Computed values

Compound & Symmetry & Theory & Result & expt. \\
\hline
Si4GePd3 & R3 & r²SCAN & density 6.861 g/cm³; nearest-neighbor distance averaged over all atoms 2.510 Å; lattice parameter a 7.577 Å; lattice parameter c 7.362 Å; average Pd-site bond length (4 nearest neighbors) 2.524 Å & - \\
Zr2NbSb & Ama2 & r²SCAN & density 7.928 g/cm³; nearest-neighbor distance averaged over all atoms 2.812 Å; lattice parameter a 5.493 Å; lattice parameter b 7.878 Å; lattice parameter c 7.688 Å; average Zr-site bond length (14 nearest neighbors) 3.201 Å & - \\
Sn5PbC4Ge2 & P1 & r²SCAN & density 6.841 g/cm³; nearest-neighbor distance averaged over all atoms 2.277 Å; lattice parameter a 6.650 Å; lattice parameter b 6.672 Å; lattice parameter c 6.672 Å; average bond length from Pb to its 2 closest atoms 2.342 Å & - \\
beryllium telluride & Fm-3m & r²SCAN & density 5.861 g/cm³; nearest-neighbor distance averaged over all atoms 2.685 Å; lattice parameter a 5.370 Å; shortest interatomic distance involving Be 2.685 Å & BeTe (F-43m): density = 5.09 g/cm³ \\
Ti2Mo2C3 & I4/mmm & r²SCAN & density 6.679 g/cm³; nearest-neighbor distance averaged over all atoms 2.092 Å; lattice parameter a 4.305 Å; lattice parameter c 8.684 Å; average Mo-site bond length (5 nearest neighbors) 2.128 Å & - \\
W2VS5Te & Cm & r²SCAN+D3(BJ) & density 6.755 g/cm³; nearest-neighbor distance averaged over all atoms 2.413 Å; lattice parameter a 15.67 Å; lattice parameter b 3.232 Å; lattice parameter c 7.470 Å; ∠(a, c) of the conventional cell 113.4 deg & - \\
RbYTe2 & P-3m1 & r²SCAN & density 4.688 g/cm³; nearest-neighbor distance averaged over all atoms 3.260 Å; lattice parameter a 4.494 Å; lattice parameter c 8.699 Å; average Rb-site bond length (6 nearest neighbors) 3.690 Å & - \\
BaGeN & R-3m & r²SCAN & density 4.942 g/cm³; nearest-neighbor distance averaged over all atoms 2.540 Å; lattice parameter a 4.204 Å; lattice parameter c 29.50 Å; average N-site bond length (7 nearest neighbors) 2.758 Å & - \\
CsIrTe2 & R-3m & r²SCAN & density 7.771 g/cm³; nearest-neighbor distance averaged over all atoms 2.971 Å; lattice parameter a 4.160 Å; lattice parameter c 24.82 Å; average Te-site bond length (3 nearest neighbors) 2.713 Å & - \\
TiIn & P4/mmm & PBEsol & density 7.333 g/cm³; nearest-neighbor distance averaged over all atoms 2.957 Å; lattice parameter a 2.957 Å; lattice parameter c 4.212 Å; average Ti-site bond length (12 nearest neighbors) 2.964 Å & - \\
CuInAl3GaS8 & R3m & r²SCAN & density 3.729 g/cm³; nearest-neighbor distance averaged over all atoms 2.385 Å; lattice parameter a 7.166 Å; lattice parameter c 17.59 Å; average S-site bond length (4 nearest neighbors) 2.423 Å & - \\
NaTlS2 & P-6m2 & HSE06 & density 4.358 g/cm³; nearest-neighbor distance averaged over all atoms 2.629 Å; lattice parameter a 4.955 Å; lattice parameter c 5.223 Å; average Na-site bond length (6 nearest neighbors) 3.258 Å & - \\